an O vacancy near the interface of SiO2 on relaxed Si0.25Ge0.75(001) (4.0 Å into the amorphous SiO2 from interface 1, at a site bonded to 2 Si) was studied in hybrid DFT (HSE06) (remark: one site in one model; one charge is only metastable; this method missed its lab check), where its +1/0 CTL relative to the Si0.25Ge0.75 VBM equals -2.80 eV, its distance below the Si0.25Ge0.75 CBM of the Fermi level at which charge states +1 and 0 have equal formation energy equals 3.63 eV, its +1/0 trap level above the valence band edge of amorphous SiO2 equals 1.55 eV and its E_CBM(a-SiO2) − ε(+1/0) equals 5.92 eV.